Simulation summary

crystal & case & functional & remark & result \\
\hline
α-cristobalite SiO$_{2}$(101) surface with 4.9 single silanol groups/nm² & reaction O-H* + Si2Cl6 + H2O → O-Si(SiCl3)Cl2* + HCl + H2O (first ligand exchange; SiCl3 = trichlorosilyl), periodic cell with a 1.63 nm² cross section & r2SCAN+rVV10 & not checked against measurements & ΔE$_{coads}$, both molecules before reaction, negative if bound -1.42 eV; energy of reaction ΔE$_{r}$ (reactants and products both separated) -0.55 eV; net energy change from isolated reactants to isolated products at the most favorable site examined -0.64 eV; reaction energy ΔE from non-interacting reactants to adsorbed products, desorption not included -1.57 eV; ΔE$_{des}$ of both gas products 1.02 eV \\
(0001) face of beta-Si$_{3}$N$_{4}$ carrying 6.0 NH$_{2}$ and 6.0 NH groups per square nanometer & etch step (*N)2(*NH)Ge(NH2) + HF(g) + H2O(g) → (*N)2(*NH)GeF + H2O(g) + NH3(g) (HF replacing NH2, with H2O as the proton's relay; Ge in place of the reacting Si atom), periodic slab with a lateral area of 1.50 nm² & HSE06-D3(BJ)//r2SCAN+rVV10 & not checked against measurements & E$_{coads}$ (both molecules before reaction, negative when bound) -1.42 eV \\